Calculated properties

Formula & System & Functional & Remark & Oxygen-17 quadrupolar coupling C_Q [MHz] \\
\hline
amorphous InGaZnO4 of low density (4.75 g/cm³) & O atom (bonded to 1 In, 1 Ga and 2 Zn at 1.84 to 2.20 Å), defect-free, quenched sample 1 & HSE06 on r2SCAN geometries & such values missed their lab check; a learned potential made the glass & 4.59 \\